First-principles data

Ge on In's site in bixbyite In2O3 (Ia-3) (on the 8a site with 6 O neighbours at a mean 2.18 Å) was studied in DD-RSH-CAM, where its r_min(Ge–O), charge state q = +1 equals 1.95 Å and its germanium displacement from the lattice site in the +1 charge state equals 0.00 Å.
Within a collision-limit estimate on CCSD(T)//PBE0-D3(BJ), the gas-phase reaction Se(OtBu)2 → Se(OtBu) + OtBu (remark: not checked against measurements) is found to have a log10 k∞ (s⁻¹), upper bound, 200 °C of -7.4, a log10 k∞ (s⁻¹), upper bound, 300 °C of -2.5 and a log10 k∞ (s⁻¹), upper bound, 400 °C of 0.9.
the gas-phase reaction GeHF3 → GeF3 + H was studied in CCSD(T)//PBE0-D3(BJ), where its bond-breaking enthalpy at 298 K equals 369.8 kJ/mol.
polar orthorhombic (Pca21) HfO₂ with Al on 6.25% of the cation sites and F on 3.12% of the anion sites (stress-free, one quasi-random Hf30Al2O62F2 cell, single domain, axis 1 the long one and 3 along the polarization as counted from fluorite) was studied in LDA (remark: not checked against measurements), where its 33 component of the piezoelectric stress tensor e equals -1.66 C/m2, its 31 component of the piezoelectric stress tensor e equals -1.83 C/m2, its 32 component of the piezoelectric stress tensor e equals -1.34 C/m2, its 15 component of the piezoelectric stress tensor e equals -0.70 C/m2 and its 24 component of the piezoelectric stress tensor e equals 0.58 C/m2.
Within r2SCAN+rVV10, the reaction Si-C + HF → Si-F + H-C of one molecule with one Si-C bond in H-containing amorphous SiOCN (11 at.% H, simulated as Si₄₀O₄₀N₁₈C₁₀H₁₄) (at one 1.84 Å bond picked as typical, with the attacked Si bonded to 1 O and 3 C, and the leaving C to 2 H and 2 Si at angles of 105°, 109° and 114° to the bond) (remark: not checked against measurements; the glass is a bond-switching model) is found to have a pre-reaction complex (PRC) formation energy from the free gas molecule and the empty glass host of 0.51 eV.
Within r2SCAN+rVV10//rev-vdW-DF2, the Al(CH₃)₂ClF + TiF₃ → Ti(CH₃)F₃ + Al(CH₃)ClF reaction with all species adsorbed on Al-terminated Al₃Ti(110) (remark: the same calculation in rev-vdW-DF2 missed its lab check; may include the slab's own magnetism; a lower minimum lies just before the saddle) is found to have a reaction barrier referenced to the separately adsorbed reactants of 1.25 eV.
an adlayer of NH2 on Si-terminated Mo3Si(110) (1.35 nm² cell) was studied in RPBE//rev-vdW-DF2 (remark: not checked against measurements; the surface itself rearranges; at best metastable in rev-vdW-DF2; a forced packing, past saturation), where its average formation energy per adsorbate at a coverage of 17.7 nm⁻², relative to gas-phase NH₃ and H₂ equals 0.91 eV.
An F atom (bonded to B; accepting an H bond from O; one of 3 alike) of intact adsorbed BF3 on (111) surface of TiN with a full oxygen overlayer where the next nitrogen layer would lie and hydrogen on every third oxygen atom (coverage 1.08 per nm²) was studied in r2SCAN+rVV10 (remark: an idealized termination), where its fluorine–boron bond length equals 1.39 Å, its H···acceptor distance of the hydrogen bond accepted from O equals 1.76 Å and its height h above the top non-H atom of the adsorbate-free slab equals 2.0 Å.
silicon carbide (P6₃mc, No. 186) (4H polytype, in uniaxial strain normal to (11-20), lateral lattice held) was studied in PBEsol (remark: not checked against measurements), where its theoretical strength σth without Poisson contraction (uniaxial strain, first Cauchy stress peak) equals 57.0 GPa and its engineering tensile strain at peak stress equals 27 %.
Within r2SCAN+rVV10, the band of the rock of NH2 bonded to Si (the higher in wavenumber of 2 such; one mode per cell) at the reacting site after the step N-H* + MoO2Cl2 → N-MoO2Cl* + HCl on Si(100)-(2×1) surface made up of H–Si–Si–NH₂ dimers with all NH₂ groups on one side of the row (1.2 nm² cell) (remark: the product may have lower forms) is found to have a band position (harmonic approximation) of 872 cm-1 and an ω_harm (D in place of H) of 660 cm-1.
Within rev-vdW-DF2, the decomposition of adsorbed SiN(C(CH₃)(NCH₃))(CH₃) to adsorbed Me-amd and an adsorbed silicon atom on Cu(111) (Me-amd: N,N'-dimethylacetamidinate) is found to have a r(N···Si) of the scissile bond in the transition structure of 2.79 Å, an imaginary frequency of the transition state (magnitude, rigid slab) of 78 cm-1, a transition-state net Bader charge of the adsorbate of -0.11 e and a ZPE correction to the forward barrier of -0.05 eV.
Within HSE06 on r2SCAN+rVV10 geometries, wurtzite GaN with Y on 16.7% of the cation sites ((0001) film at +2% biaxial strain, one quasi-random Ga40Y8N48 cell, lowest unconstrained path found for polarization reversal in 48 formula units) (remark: not checked against measurements) is found to have a ΔEsw (switching barrier) of 76.3 meV per formula unit.
wurtzite Al₀.₈₃Sc₀.₁₇N doped with 2.08% Y on the cation sites (stress-free, one quasi-random Al39Sc8YN48 cell) was studied in LDA (remark: the same calculation in r2SCAN+rVV10 missed its lab check), where its high-frequency dielectric constant perpendicular to the c axis equals 5.00 and its ion-clamped dielectric constant parallel to c equals 5.23.
near-interface trivalent silicon (two N back bonds, one O back bond), Si₄O₅N₂ on Si(001) (1.9 Å into the amorphous Si4O5N2 from interface 1, total charge 0, reaction: Si-H + HF → Si-F + H2) was studied in r2SCAN (remark: one path at one site in one model; not checked against measurements), where its reactant-state energy measured from the neutral passivated site and a gas-phase HF molecule at infinite separation equals -0.36 eV, its transition-state energy relative to the isolated neutral passivated site and gas-phase HF equals 1.26 eV, its FS energy vs. lone neutral passivated center and HF(g) equals -1.42 eV and its E(separated products) − E(separated reactants) equals -1.39 eV.
Within HSE06 ΔSCF on r2SCAN geometries, a Ga atom (neighbours O at 1.79, 1.80 and 1.90 Å; H at 1.62 Å; nearest metal Zn at 3.00 Å; 1.62 Å from the defect) at an O vacancy holding two H (charge 0; as two H on metals; the missing O was bonded to 2 Ga and 1 Zn; nearest metals Ga at 1.7 Å, Ga at 1.9 Å, Zn at 2.0 Å, Zn at 3.8 Å and In at 3.9 Å) in InGaZnO₄ in the amorphous state (remark: not checked against measurements; a learned potential made the glass) is found to have a Ga 2p core-level binding energy shift relative to the Ga average in the defect-free film of 0.20 eV.
Within r2SCAN, N on O's site in amorphous In-Zn oxide (In:Zn = 1:2) (at an O site originally bonded to Zn at 1.92 Å, Zn at 1.99 Å, Zn at 2.06 Å, In at 2.28 Å) (remark: a learned potential made the glass; not checked against measurements, and a related check on crystals missed; one site in one model) is found to have an energy of the oxygen vacancy filling reaction with half a molecule of N₂ (defect charge 0 unfilled and -1 filled, Fermi level at the conduction band minimum, negative if favoured) of 0.77 eV and an energy of the oxygen vacancy filling reaction with half a molecule of N₂ (defect charge +2 unfilled and -1 filled, Fermi level at the conduction band minimum, negative if favoured) of 1.54 eV.
Within rev-vdW-DF2, the transition state of boron in-diffusion at the (110) surface of tantalum (1.6 B atoms/nm², between its most stable site up to 2.15 Å deep and that 2.15 to 4.3 Å deep) is found to have a vertical offset of B above the highest atoms of the clean substrate of -1.69 Å, a nearest B–Ta separation of 2.12 Å and a Bader charge on B of -1.29 e.
One HCl molecule in a-SiC:H with 42 at.% H (modeled as Si₄₀C₄₄H₆₀) (at one cell's bottleneck, centred 1.82 Å from the nearest atom of the undisturbed glass, closest contact H to H 1.23 Å, at the transition state) was studied in r2SCAN+rVV10 (remark: the glass is a bond-switching model; for the intact gas, which may also react with the glass; a lower path may be missing), where its highest harmonic normal-mode frequency of the gas species with the glass network fixed equals 2240 cm-1, its 2nd highest guest harmonic frequency in the frozen-host approximation equals 640 cm-1, its ω_harm of the guest (3rd highest mode, fixed host) equals 540 cm-1, its 4th highest harmonic frequency of the guest (host atoms fixed) equals 250 cm-1 and its 5th highest harmonic frequency of the guest (host atoms fixed) equals 190 cm-1.
gaseous ZnHI (name: hydridoiodozinc) was studied in binary-encounter-Bethe (BEB) theory on Hartree-Fock orbitals with an ωB97M-V threshold (remark: not checked against measurements), where its total electron-impact ionization cross section at 70 eV equals 8.60 Å², its total electron-impact ionization cross section at 100 eV equals 8.01 Å², its total electron-impact ionization cross section at 200 eV equals 6.17 Å², its total electron-impact ionization cross section at 500 eV equals 3.72 Å² and its total electron-impact ionization cross section at 1000 eV equals 2.33 Å².
Within LDA, Sr-doped polar orthorhombic HfO₂ (Pca2₁) with Sr on 3.12% of cation sites and charge-compensating vacancies on 1.56% of O sites ((111) film at -3% biaxial strain, one quasi-random Hf31SrO63 cell, single domain, axis 1 the long one and 3 along the polarization as counted from fluorite) (remark: not checked against measurements) is found to have a stiffness tensor element c11 of 457 GPa, a stiffness tensor element c22 of 401 GPa, a stiffness tensor element c33 of 364 GPa, a stiffness tensor element c23 of 134 GPa, a stiffness tensor element c13 of 154 GPa and a stiffness tensor element c12 of 198 GPa.
adsorption structure of MoCl₅ on bare, non-hydroxylated m-WO₃(001) (coverage 0.92 per nm², intact) was studied in r2SCAN+rVV10, where its surface deformation energy equals 0.39 eV, its deformation energy of the adsorbate equals 0.63 eV, its interaction energy between the deformed adsorbate and the deformed surface equals -2.44 eV, its non-local dispersion part of the adsorption energy equals -0.55 eV, its ΔZPE of adsorption equals 0.03 eV and its highest-frequency harmonic mode of the adsorbate equals 411 cm-1.
1/3[1̄1̄23](112̄2) slip in beryllium (P6₃/mmc, No. 194) was studied in LDA on r2SCAN geometries (remark: not checked against measurements), where its unstable stacking-fault energy, relaxed only along the normal equals 2140 mJ/m².
As in place of one Si atom 0.5 Å below the Si-terminated tetragonal WSi2(112) surface was studied in rev-vdW-DF2 (remark: this method missed its lab check on pure metals), where its As-on-Si defect formation energy E_f (chemical potentials: gas-phase AsH₃ − 3/2 H₂ for As, elemental solid for Si) equals -1.11 eV and its solute segregation energy (zero at the corresponding site 4.4 Å deep, negative where this site is more stable) equals -1.00 eV.
Within PBE0-D3(BJ)//ωB97X-D3(BJ), the gas-phase dissociation Me2S → CH3SCH2 + H (parent molecule: dimethyl sulfide) (remark: not checked against measurements) is found to have a BDE(0 K) of 3.80 eV.